Calculated properties

At the rev-vdW-DF2 level, the reaction CH3C(C)CC(CH)CH3* → CH3C(C)CH* + CH3CC* on Ru(10-11) shows a C···C distance in the TS, breaking bond of 1.92 Å, a rigid-slab imaginary frequency at the first-order saddle point, given as a positive number of 307 cm⁻¹, a Bader charge on the adsorbate in the transition state (net) of -1.34 e and a ZPE correction to Ea,fwd of -0.10 eV.